Computed values

According to r2SCAN, tetragonal silver aluminum selenide (P-4m2) ((001) plane strained biaxially by +3%) has a computed minimum vertical band gap of 1.132 eV. Measurements on unstrained AgAlSe2 (chalcopyrite, I-42d) find a band gap of 2.55 eV.
At the HSE06 level, orthorhombic Mg4SSe2Te (C222) ([001] axis strained uniaxially by +0.8%) shows a computed minimum vertical band gap of 3.276 eV.
According to HSE06, rhombohedral Pb3In4O9 (R32) (using the Ba3In4O9 cell parameters) has a computed minimum vertical band gap of 3.135 eV.
At the HSE06 level, monoclinic ScAl2BN4 (P2/m) (using the GaAl2BN4 cell parameters) shows a computed minimum vertical band gap of 3.022 eV.